Formula & Symmetry & Theory & B$_0$ [GPa] \\
\hline
InAlSc$_8$N$_{10}$ & P4/m & MACE-MPA-0 (machine-learned potential) & 200 \\